crystal  case  functional  remark  result
hydroxylated m-ZrO2(-111) slab carrying 4.5 bridging OH per nm²  reaction O-H* + MoO2Cl2 → O-MoO2Cl* + HCl at a full inhibitor layer of aniline (bound by aniline + OH* → C6H6N* + H2O; 2.3 per nm²), less one molecule per cell,, 1.33 nm² cell, gas at 10 Pa  transition-state theory on optB88-vdW//r2SCAN+rVV10  not checked against measurements; no saddle was found; the products lie above the transition state; with estimated vibrations  base-10 logarithm of the per-site net rate in s⁻¹ at 250 °C, assuming no competing reactions 4.2; base-10 logarithm of the per-site net rate in s⁻¹ at 400 °C, assuming no competing reactions 4.2; base-10 logarithm of the per-site net rate in s⁻¹ at 550 °C, assuming no competing reactions 4.1
SiOCH, modeled as methylated amorphous SiO2 with 2.8 Si-CH3 and 1.4 OH per nm²  reaction O-[C10H23Si]* + Ru(EtCp)2 → O-Ru(EtCp)* + [C10H23Si]EtCp (Ru(EtCp)2 = bis(ethylcyclopentadienyl)ruthenium) at a full inhibitor layer of (dimethylamino)dimethyl(octyl)silane (bound by SiMe2(nOct)(NMe2) + H* → SiC10H23* + C2H7N; 0.7 per nm²), 1.45 nm² cell, gas at 10 Pa  transition-state theory on optB88-vdW//r2SCAN+rVV10  not checked against measurements; a higher saddle may lie on the way; from a constrained structure, not a true saddle; one patch of a glass that a learned potential made; the slab may have a lower form; with estimated vibrations  base-10 logarithm of the per-site net rate in s⁻¹ at 150 °C, assuming no competing reactions -39.2; base-10 logarithm of the per-site net rate in s⁻¹ at 250 °C, assuming no competing reactions -30.8; base-10 logarithm of the per-site net rate in s⁻¹ at 350 °C, assuming no competing reactions -25.1
a-TiO2 with a surface OH coverage of 4.1 per nm²  reaction MoCl5 → MoCl4* + Cl* at a full inhibitor layer of acetylacetone (enol) (bound by Hacac + OH* → C5H7O2* + H2O; 2.0 per nm²), less one molecule per cell,, 1.46 nm² cell, gas at 10 Pa  transition-state theory on optB88-vdW//r2SCAN+rVV10  not checked against measurements; from a constrained structure, not a true saddle; one patch of a glass that a learned potential made; the product can fall back, so it assumes a further step that takes 1 s; the true top may be higher; with estimated vibrations  base-10 logarithm of the per-site net rate in s⁻¹ at 250 °C, assuming no competing reactions -0.2; base-10 logarithm of the per-site net rate in s⁻¹ at 400 °C, assuming no competing reactions -3.3; base-10 logarithm of the per-site net rate in s⁻¹ at 550 °C, assuming no competing reactions -5.3
W (110), bare  reaction Ru(tmm)(CO)3 → Ru(tmm)(CO)2* + CO* (Ru(tmm)(CO)3 = tricarbonyl(trimethylenemethane)ruthenium), 1.13 nm² cell, gas at 10 Pa  transition-state theory on r2SCAN+rVV10  this method missed its lab check on sticking probabilities; the adsorbed molecule has a nearly broken bond; the product can fall back, so it assumes a further step that takes 1 s; with estimated vibrations  base-10 logarithm of the per-site net rate in s⁻¹ at 150 °C, assuming no competing reactions 3.3; base-10 logarithm of the per-site net rate in s⁻¹ at 250 °C, assuming no competing reactions 2.7; base-10 logarithm of the per-site net rate in s⁻¹ at 350 °C, assuming no competing reactions 2.3; base-10 logarithm of the per-site net rate in s⁻¹ at 450 °C, assuming no competing reactions 2.0
a-HfO2 with a surface OH coverage of 6.7 per nm²  reaction O-H* + Hf(MeCp)2Me2 → O-Hf(MeCp)2Me* + CH4 (Hf(MeCp)2Me2 = dimethylbis(methylcyclopentadienyl)hafnium) at a full inhibitor layer of (dimethylamino)trimethylsilane (bound by SiMe3(NMe2) + H* → SiC3H9* + C2H7N; 2.5 per nm²), 1.19 nm² cell, gas at 10 Pa  transition-state theory on ωB97M-V//r2SCAN+rVV10  not checked against measurements; a surface atom is drawn up, over an unknown barrier; an unconfirmed saddle; one patch of a glass that a learned potential made; with estimated vibrations  base-10 logarithm of the per-site net rate in s⁻¹ at 150 °C, assuming no competing reactions -23.5; base-10 logarithm of the per-site net rate in s⁻¹ at 250 °C, assuming no competing reactions -19.6; base-10 logarithm of the per-site net rate in s⁻¹ at 350 °C, assuming no competing reactions -17.0
amorphous Al2O3 with 7.2 OH per nm²  reaction O-H* + MoCl5 → O-MoCl4* + HCl at a full inhibitor layer of bis(dimethylamino)dimethylsilane (bound by SiMe2(NMe2)2 + H* → SiC4H12N* + C2H7N; 1.8 per nm²), less one molecule per cell,, 1.11 nm² cell, gas at 10 Pa  transition-state theory on optB88-vdW//r2SCAN+rVV10  not checked against measurements; one patch of a glass that a learned potential made; the slab has a lower form; with estimated vibrations  base-10 logarithm of the per-site net rate in s⁻¹ at 250 °C, assuming no competing reactions 4.1; base-10 logarithm of the per-site net rate in s⁻¹ at 400 °C, assuming no competing reactions 4.1; base-10 logarithm of the per-site net rate in s⁻¹ at 550 °C, assuming no competing reactions 4.0
amorphous Si3N4 film surface with NH2 and NH site densities of 4.3 and 4.3 nm⁻², respectively  reaction Ru(tmm)(CO)3 → Ru(tmm)(CO)2* + CO (Ru(tmm)(CO)3 = tricarbonyl(trimethylenemethane)ruthenium) at a full inhibitor layer of trichloro(propyl)silane (bound by Si(nPr)Cl3 + H* → SiC3H7Cl2* + HCl; 2.6 per nm²), 1.16 nm² cell, gas at 10 Pa  transition-state theory on ωB97M-V//r2SCAN+rVV10  not checked against measurements; a higher saddle may lie on the way; from a constrained structure, not a true saddle; its edge-sharing tetrahedra may be unusually reactive; one patch of a glass that a learned potential made; the slab has a lower form; with estimated vibrations  base-10 logarithm of the per-site net rate in s⁻¹ at 150 °C, assuming no competing reactions -19.2; base-10 logarithm of the per-site net rate in s⁻¹ at 250 °C, assuming no competing reactions -15.6; base-10 logarithm of the per-site net rate in s⁻¹ at 350 °C, assuming no competing reactions -13.1
bare Mo(110)  reaction [C5H14NSi]* + Mo(MeCp)(CO)2(NO) → MeCp* + [C5H14NSi]Mo(CO)2(NO)* (Mo(MeCp)(CO)2(NO) = dicarbonyl(methylcyclopentadienyl)(nitrosyl)molybdenum) at a full inhibitor layer of (dimethylamino)trimethylsilane (bound by SiMe3(NMe2) → SiC5H14N* + ½ H2; 2.0 per nm²), 1.54 nm² cell, gas at 10 Pa  transition-state theory on optB88-vdW//r2SCAN+rVV10  not checked against measurements; from a constrained structure, not a true saddle; the product can fall back, so it assumes a further step that takes 1 s; with estimated vibrations  base-10 logarithm of the per-site net rate in s⁻¹ at 150 °C, assuming no competing reactions -28.6; base-10 logarithm of the per-site net rate in s⁻¹ at 250 °C, assuming no competing reactions -26.5; base-10 logarithm of the per-site net rate in s⁻¹ at 350 °C, assuming no competing reactions -25.1
amorphous MoO3 with an OH density of 4.1 nm⁻², as a model of native Mo oxide  reaction O-H* + HfCl4 → O-HfCl3* + HCl at a full inhibitor layer of (dimethylamino)trimethylsilane (bound by SiMe3(NMe2) + H* → SiC3H9* + C2H7N; 2.7 per nm²), 1.46 nm² cell, gas at 10 Pa  transition-state theory on r2SCAN+rVV10  not checked against measurements; a surface atom is drawn up, over an unknown barrier; from a constrained structure, not a true saddle; one patch of a glass that a learned potential made; the products lie above the transition state; with estimated vibrations  base-10 logarithm of the per-site net rate in s⁻¹ at 150 °C, assuming no competing reactions -0.1; base-10 logarithm of the per-site net rate in s⁻¹ at 250 °C, assuming no competing reactions 0.4; base-10 logarithm of the per-site net rate in s⁻¹ at 350 °C, assuming no competing reactions 0.8
bare TiN(100)  reaction Ru(PhEt)(Et-chd) → Ru(PhEt)* + Et-chd* (Ru(PhEt)(Et-chd) = (1-ethyl-1,4-cyclohexadiene)(ethylbenzene)ruthenium) at a full inhibitor layer of pyridine (bound by pyridine → C5H4N* + ½ H2; 4.5 per nm²), 1.78 nm² cell, gas at 10 Pa  transition-state theory on rev-vdW-DF2//r2SCAN+rVV10  not checked against measurements; a structure isn't fully relaxed; a surface atom is drawn up, over an unknown barrier; from a constrained structure, not a true saddle; its electronic state is in doubt; the final products' energy is unknown; with estimated vibrations  base-10 logarithm of the per-site net rate in s⁻¹ at 150 °C, assuming no competing reactions -80.7; base-10 logarithm of the per-site net rate in s⁻¹ at 250 °C, assuming no competing reactions -65.5; base-10 logarithm of the per-site net rate in s⁻¹ at 350 °C, assuming no competing reactions -55.2
Ru (0001), bare  reaction HfCp(NMe2)3 → C11H22HfN3* + H* (by C-H scission; HfCp(NMe2)3 = (cyclopentadienyl)tris(dimethylamido)hafnium) at a full inhibitor layer of acetylacetone (enol) (bound by Hacac → C5H7O2* + ½ H2; 2.5 per nm²), less one molecule per cell,, 1.57 nm² cell, gas at 10 Pa  transition-state theory on r2SCAN+rVV10  not checked against measurements; assumes that the H is carried off; with estimated vibrations  base-10 logarithm of the per-site net rate in s⁻¹ at 150 °C, assuming no competing reactions 1.4; base-10 logarithm of the per-site net rate in s⁻¹ at 250 °C, assuming no competing reactions -0.2; base-10 logarithm of the per-site net rate in s⁻¹ at 350 °C, assuming no competing reactions -1.3
Cu (111), bare  reaction Hf(OtBu)4 → Hf(OtBu)3* + OtBu* (Hf(OtBu)4 = tetrakis(tert-butoxo)hafnium), 1.48 nm² cell, gas at 10 Pa  transition-state theory on r2SCAN+rVV10  this method missed its lab check on sticking probabilities; crowded by its periodic images; the product can fall back, so it assumes a further step that takes 1 s  base-10 logarithm of the per-site net rate in s⁻¹ at 150 °C, assuming no competing reactions 4.1; base-10 logarithm of the per-site net rate in s⁻¹ at 250 °C, assuming no competing reactions 3.0; base-10 logarithm of the per-site net rate in s⁻¹ at 350 °C, assuming no competing reactions 0.1; base-10 logarithm of the per-site net rate in s⁻¹ at 450 °C, assuming no competing reactions -2.1